Calculated properties

We ran SevenNet-l3i5 (machine-learned potential) on the cobalt magnesium aluminum silicide Co6Mg3AlSi2 (Immm) and found that its compression modulus is 150 GPa.

As measured, undoped LaAlO3 (perovskite, R-3c) has a band gap of 5.6 eV. When a Pb-on-Al substitution in rhombohedral lanthanum aluminate (x_Pb = 12.5%) is calculated with HSE06, the computed widest DOS gap near the Fermi level EF is 2.799 eV, the computed gap between the highest occupied and lowest unoccupied levels is 1.290 eV, the net magnetic moment of the simulation cell (spin only) is 1 Bohr magnetons and the largest single-site spin moment (m_max) is 0.238 Bohr magnetons.

We ran PBEsol on Si substituting for Al in NaAlI4 (I-4) (1 in 8) and found that its computed widest DOS gap near the Fermi level EF is 2.041 eV and its computed gap between the highest occupied and lowest unoccupied levels is 0.286 eV.

When a (11-20)-oriented surface of cadmium mercury zinc sulfide CdHg2Zn2S5 (R3m) (film 4.0 angstroms in thickness) is calculated with HSE06, the ionization potential (IP) is 6.38 eV.

When Ta substituting for Hf in HfMn (Fd-3m) (1 in 12) is calculated with PBEsol, the substitution energy is 0.20 eV.

We ran N12 on a Se-on-Cl substitution (site 2 of 4) in silver chloride (R3m) (1-in-16 replacement) (remark: doubtful: it includes the strain energy of another functional's geometry) and found that its substitution energy is 1.91 eV.

When a neutral Zn vacancy in Ba-Ca-Zn-In compound BaCaZnIn (F-43m) (32-atom host supercell, chemical potentials taken from the elemental phases) is calculated with SOGGA (remark: doubtful: it includes the strain energy of another functional's geometry), the ΔEf is 0.44 eV.

We ran r2SCAN on La3 S1 Se2 (P-3m1) and found that its density of states N(E) averaged over approximately EF ± 0.4 eV is 0.584 states/eV per atom.

When a Rh-on-Ir substitution in erbium iridium silicide ErIr2Si2 (I4/mmm) (x_Rh = 25%) is calculated with HISS, the density of states N(E) averaged over approximately EF ± 0.4 eV is 0.229 states/eV per atom, the spin polarisation in the vicinity of the Fermi level is 1.21 %, the net magnetic moment of the simulation cell (spin only) is 5.983 Bohr magnetons and the largest single-site spin moment (m_max) is 3.009 Bohr magnetons.

When a free-standing 2D crystal of cobalt phosphorus trisulfide (C2/m) (thickness 1 layer) is calculated with r2SCAN+rVV10, the density of states N(E) averaged over approximately EF ± 0.2 eV is 0.464 states/eV per atom.

When Mn1 O8 Sb2 V1 (Cmmm) is calculated with SevenNet-l3i5 (machine-learned potential), the lowest optical-branch frequency at the BZ center (negative for an imaginary mode) is 118.0 cm⁻¹.

When the (10-10) surface of ScS (P63/mmc) (12.3 Å film) is calculated with SCAN+rVV10 (remark: doubtful: it includes the strain energy of another functional's geometry), the E_surf is 1.13 J/m^2.